Computed values

diamond cubic Si (Fd-3m), Ge on Si's site next to interstitial N, charge +1, Cs symmetry by RPBE at r²SCAN's lattice -> shortest N–Si bond length at the defect (64-site supercell, single k-point) 1.713 Å
Si3N4(0001) (β phase, NH2: 6.0 nm⁻², NH: 6.0 nm⁻²), surface N atom (bonded to 2 Si, and to Hf of the adsorbate; 1.4 Å below the adsorbate-free surface's top heavy atom) beside the adsorbed product of the step Hf-N-H* + Ti(NMe2)4 → Hf-N-Ti(NMe2)3* + HNMe2 (earlier: HfCl4 binds at N-H and loses Cl as HCl, then NH3 replaces the grafted group's Cl with NH2, releasing HCl (three times)), coverage 0.67 × 10¹⁴ cm⁻² by r²SCAN+rVV10 (remark: the product may have lower forms) -> N-Si bond distance 1.69 Å, N–Hf bond length to the adsorbate 2.19 Å
bare CoSi2(111), ending in a Si-Co-Si trilayer, N atom (bonded to 3 Si, and to Si of the surface) of intact adsorbed trisilylamine, coverage 0.91 per nm² by r²SCAN+rVV10 (remark: at best metastable, as a reacted form is lower) -> N-Si bond distance 1.82 Å, N–Si bond length to the surface 2.04 Å, perpendicular height above the outermost heavy atom of the adsorbate-free substrate 2.2 Å
zircon-type hafnium silicate, N atom occupying an O lattice site (N_O), q = -1, point group Cs by RPBE at r²SCAN's lattice -> N–Si bond length at the defect 1.646 Å
α-quartz SiO2 (P3221), As on Si's site next to N on O's site, charge +1, C1 symmetry by RPBE at r²SCAN's lattice -> N–Si bond length at the defect 1.771 Å